compound  space group  system  functional  mean distance to the nearest neighbour [Å]  distance between the film's outermost nuclei [Å]  shortest distance between two atoms [Å]
HfNb2N (100)  P4/nmm, #129  9.7 Å film  DFT-r2SCAN  2.303  8.238  1.970
ruthenium dioxide (100)  C2/m, #12  20.7 Å film  DFT-r2SCAN  1.927  20.19  1.885
BaNi2Si (10-10)  R-3m, #166  11.6 Å film  DFT-r2SCAN  2.469  11.17  2.203
L12 TaIr3 (311)  Pm-3m, #221  4.7 Å film  DFT-r2SCAN  2.585  3.426  2.566
Co6Ga5Al (010)  Cmmm, #65  12.0 Å film  DFT-r2SCAN  2.419  10.43  2.372
Pd4BiAs3 (010)  Imm2, #44  6.0 Å film  DFT-r2SCAN  2.533  4.895  2.480
AlNbO4  C2/c  (110) surface, 8.6 Å film  DFT-HSE06  1.864  8.043  1.823
ordered LaP0.8As0.2 (100)  Immm, #71  8.5 Å film  DFT-r2SCAN  2.864  6.377  2.843